DFT results

formula & case & theory & remark & result \\
\hline
wurtzite Al₀.₆₇Sc₀.₃₃N doped with Zn on 12.5% of cation sites and charge-compensated by vacancies on 4.17% of the N sites & no applied stress, one SQS realization with cell contents Al₂₆Sc₁₆Zn₆N₄₆ & r²SCAN+rVV10 & - & mean Z* of Al normal to the c axis 2.62 e; Z*33(Al), mean, with axis 3 along c 2.73 e; mean Z* of Sc normal to the c axis 3.00 e; Z*33(Sc), mean, with axis 3 along c 3.33 e; mean Z* of Zn normal to the c axis 1.77 e; Z*33(Zn), mean, with axis 3 along c 1.66 e \\
C₂HF₃⁻ + F dissociation channel of electron attachment to an isolated CF₃CHF molecule & parent molecule: 1,2,2,2-tetrafluoroethyl radical & ωB97M-V//ωB97X-D3(BJ) & not checked against measurements & thermodynamic energy threshold E_thr at 0 K 3.49 eV \\